r2SCAN gives the (114) surface of Al₆Fe₅ (Immm, #71) a γ_surf of 1.90 J/m2.
r2SCAN gives the (100) surface of Cl₄₀MgTl₂₄Zn₇ (I4̄m2, #119) a γ_surf of 0.17 J/m2.
r2SCAN+rVV10 gives the (0001) surface of O₆SbTiY (P312, #149) a γ_surf of 1.48 J/m2.
r2SCAN+U+rVV10 predicts that the (111) surface of elpasolite Cl₆Cs₂MoNa has a γ_surf of 0.34 J/m2.
r2SCAN predicts that the (110) surface of Hf₂N (Pnnm, #58) has a γ_surf of 2.40 J/m2.
r2SCAN predicts that the (331) surface of Ni2TiSi (Fm-3m) (no spin) has a γ_surf of 2.00 J/m2.
r2SCAN predicts that the (111) surface of AlOYb₃ (Pm3̄m, #221) has a γ_surf of 1.24 J/m2.
r2SCAN predicts that the (310) surface of Y8MnNi8Bi7 (F-43m) has a γ_surf of 1.24 J/m2.
r2SCAN+U+rVV10 gives the (110) surface of NiO₃Te (Pnma, #62) a γ_surf of 0.87 J/m2.
r2SCAN predicts that the (110) surface of Co₂Ni₃Th (Cmmm, #65) has a γ_surf of 2.02 J/m2.
r2SCAN+rVV10 gives the (111̄) surface of kyawthuite (BiO₄Sb) a γ_surf of 1.08 J/m2.
r2SCAN predicts that the (010) surface of Be₈Cd₁₅O₂₄Pd (P1, #1) (remark: may be polar) has a γ_surf of 0.97 J/m2.
r2SCAN+rVV10 predicts that the (321) surface of Nb3Ir (Pm-3n) has a γ_surf of 3.18 J/m2.
r2SCAN gives the (201) surface of LaSnO (P4/nmm) a γ_surf of 0.71 J/m2.
r2SCAN gives the (201) surface of Bi₂KSr (C2/m, #12) a γ_surf of 0.23 J/m2.
r2SCAN gives the (101) surface of NdP₂Rh₂ (P4/nmm, #129) a γ_surf of 1.24 J/m2.
PBEsol gives the (001) surface of YWC2 (Pnma) a γ_surf of 2.06 J/m2.
r2SCAN predicts that the (011) surface of Ca₂CdP₂ (Cmc2₁, #36) (remark: may be polar) has a γ_surf of 0.88 J/m2.
r2SCAN gives the (101) surface of GeLi₂PbS₄ (I4̄2m, #121) (remark: may be polar) a γ_surf of 0.83 J/m2.
r2SCAN predicts that the (121) surface of SrMg5Ge2 (Immm) has a γ_surf of 0.70 J/m2.
r2SCAN predicts that the (11-20) surface of La7ScTi8Sb8O48 (P312) (remark: perhaps lowered by a distortion) has a γ_surf of 2.07 J/m2.
r2SCAN gives the (010) surface of Cs₃FeO₃ (P2₁/c, #14) a γ_surf of 0.28 J/m2.
r2SCAN gives the (021) surface of GeSiZr₃ (Cmmm, #65) a γ_surf of 1.93 J/m2.
r2SCAN+D4 gives the (0001) surface of SbTe₂ (P3̄m1, #164) a γ_surf of 0.16 J/m2.